DFT results

Within transition-state theory on r²SCAN+rVV10, the reaction O-H* + MoO2Cl2 → O-MoO2Cl* + HCl at a full inhibitor layer of aniline (bound by aniline + OH* → C6H6N* + H2O; 3.4 per nm²) on amorphous SiO2 with 4.1 OH per nm² (1.45 nm² cell, gas at 10 Pa) (remark: not checked against measurements; one patch of a glass that a learned potential made; the slab has a lower form; with estimated vibrations) is found to have an Arrhenius activation energy E_a with the adsorbed state as initial state, T = 400 °C of 1.65 eV, a log10 of the frequency factor for reaction of the adsorbed molecule in s⁻¹ at 400 °C of 12.4, a log10 of the rate constant from the adsorbed state in s⁻¹ at 400 °C of 0.0, a log10 of the rate constant of the reverse reaction in s⁻¹ at 400 °C of 4.1 and a base-10 logarithm of the reactive sticking coefficient, 400 °C of -13.1.